{"compound": "PaHBrCl", "space_group": "R3m", "method": "r2SCAN+rVV10", "theoretical Eg (monolayer) [eV]": 0.00, "theoretical energy gap in the semiconducting spin channel of a single layer [eV]": 5.01}
{"compound": "wurtzite gallium nitride", "space_group": "P6_3mc", "system": "Ge atom occupying a Ga lattice site complexed with a Fe atom occupying a Ga lattice site", "method": "DFT (r2SCAN)", "pairing energy (positive if bound) for Fe_Ga^0 + Ge_Ga^+ → (Fe_Ga–Ge_Ga)^+ [eV]": 0.02, "pairing energy (positive if bound) for Fe_Ga^- + Ge_Ga^+ → (Fe_Ga–Ge_Ga)^0 [eV]": 0.55}
{"compound": "Mg3BN3 (magnesium boron nitride)", "space_group": "P4/mmm", "system": "Be atom occupying a B lattice site, in the growth limit that most favours this defect", "method": "r2SCAN with HSE06 band edges", "defect formation energy at the valence band maximum (q = 0) [eV]": 1.17, "defect formation energy at the valence band maximum (q = -1) [eV]": 1.23}
{"compound": "Ge3N4", "space_group": "P31c", "system": "Ga on Ge's site, site 6c at 0.09 0.83 0.3, in equilibrium with the phases into which the crystal would decompose", "method": "r2SCAN with HSE06 band edges", "remark": "further charges may be stable", "defect formation energy at mid-gap [eV]": 0.97}